## Co2Fe2PtNi3 (I4mm, #107)
DFT (PBEsol) results
formation energy: -0.05 eV per atom

## C12H10Cl2HgN2O4 (P-1)
HSE06+D3 results
calculated smallest direct gap: 3.739 eV

## YMn2Ga2 (I4/mmm, #139)
DFT-LDA results
remark: not the ground state
volume: 15.9 Å³ per atom

## Li2Sc2SiS6 (Cc, #9)
DFT (PBEsol) results
shear modulus (Hill average): 12.33 GPa
Young's modulus (Hill average): 32.70 GPa
Poisson's ratio (Hill average): 0.326
longitudinal speed of sound in a polycrystal: 4.526 km/s
transverse speed of sound in a polycrystal: 2.301 km/s

## Mn3AuN (P-4m2), -3% biaxial strain in the (110) plane
r2SCAN meta-GGA results
density of states within about 0.4 eV of the Fermi level: 0.429 states/eV per atom
largest spin moment on one atom: 3.761 μB
energy relative to the unstrained cell: 20.02 meV/atom
mean in-plane stress, positive in tension: -8.260 GPa

## ordered Ge1.5Si0.5C3 (R3m, #160)
r2SCAN+rVV10 results
volume: 10.8 Å³ per atom

## MgZrS2 (P63/mmc, #194)
r2SCAN meta-GGA results
mean electron effective mass: 0.57 electron masses

## MgPbZn2Te4 (Amm2, #38)
HSE06 hybrid DFT results
mean electron effective mass: 0.20 electron masses

## Li2MgSiTe4 (I-4, #82)
HSE12 results
calculated smallest direct gap: 2.965 eV

## Sc3Ti3P2As3Sb (Cm, #8)
PBEsol+DMFT results
largest lasting moment of a d shell in the paramagnet: 0.166 μB
largest instantaneous moment of a d shell: 1.611 μB
mass enhancement of the quasiparticles: 1.139

## ordered Mg0.5Zn0.5Sc2Se4 (F-43m, #216), biaxially strained by +1% in the (001) plane, cell otherwise fixed
r2SCAN meta-GGA results
calculated band gap: 0.98 eV

## V2MoTiN4 (P-6m2, #187)
DFT (PBEsol) results
remark: without LO-TO splitting
highest zone-center phonon frequency: 629 cm⁻¹